DFT results

With HSE06, we obtain for tetragonal Sn4AuFr3 (space group P-4m2) a calculated band gap E_g of 0.78 eV. With HSE06, we obtain for monoclinic AuS2I (space group C2/m) a calculated band gap E_g of 0.80 eV.